Simulation summary

HfO2/SiO2 on Si(001), O vacancy (charge 0; 2.1 Å into the amorphous SiO2 from the SiO2/HfO2 interface nearest the channel's upper face; nearest its centre are Si at 1.3 Å, Si at 1.3 Å and O at 2.2 Å) in a stack / PBEsol on HSE06 geometries (remark: atoms' shifts narrowly missed their lab check; one small model of the interface) / initial-state Si 2p binding-energy shift caused by the defect (mean over 2 atoms 1.3 Å from the defect's centre): -0.17 eV / initial-state O 1s binding-energy shift caused by the defect (one atom 2.2 Å from the defect's centre): 0.11 eV / initial-state O 1s binding-energy shift caused by the defect (one atom 2.3 Å from the defect's centre): 0.06 eV / initial-state O 1s binding-energy shift caused by the defect (one atom 2.4 Å from the defect's centre): 0.05 eV / initial-state O 1s binding-energy shift caused by the defect (one atom 2.5 Å from the defect's centre): -0.05 eV / initial-state O 1s binding-energy shift caused by the defect (one atom 2.6 Å from the defect's centre): 0.01 eV
clean ($\bar{1}$11) face of ZrO$_{2}$ in the monoclinic phase, C atom (bonded to 3 H and C; one of 4 alike) of intact adsorbed Si(OEt)4, θ = 0.75 nm⁻² / r2SCAN ΔSCF on r2SCAN+rVV10 geometries (remark: not checked against measurements) / core-level C 1s binding-energy shift (relative to C bonded to 3 H and C in gaseous Si(OEt)4): -0.18 eV / initial-state part of the C 1s shift (relative to C bonded to 3 H and C in gaseous Si(OEt)4): 0.92 eV / final-state (screening) part of the C 1s shift (relative to C bonded to 3 H and C in gaseous Si(OEt)4): -1.10 eV